Computed values

Task: estimate the HSE06 hybrid DFT result for Li on C's site in C (space group Fd-3m) (charge 0, spin 3/2, about C3v symmetry, nucleus: C with 3 C at 1.49 Å and 1 Li at 1.78 Å, 2.93 Å from the atom with the most spin, mean of 3 alike).
Answer: carbon-13 contact hyperfine coupling 35.3 MHz, ¹³C anisotropic hyperfine parameter b (A∥ = a + 2b) 18.0 MHz, local spin population from Voronoi analysis 0.440 electrons, atomic s spin population ρs (PAW sphere) 0.024 electrons and p-orbital spin population in the atom's PAW sphere 0.290 electrons

Task: estimate the DD-PBE0 on HSE06 geometries result for the titanium-phosphorus pair (Ti_Si–P_C) in 4H-SiC (4H polytype, charge 0, spin 1/2, on the quasi-cubic site of C and the quasi-cubic site of Si, about Cs symmetry, nucleus: C with 3 Si at 1.83 to 1.86 Å and 1 Ti at 1.97 Å, 1.97 Å from the atom with the most spin) (remark: not fully relaxed).
Answer: carbon-13 contact hyperfine coupling -8.36 MHz, ¹³C anisotropic hyperfine parameter b (A∥ = a + 2b) 0.73 MHz and local spin population from Voronoi analysis -0.007 electrons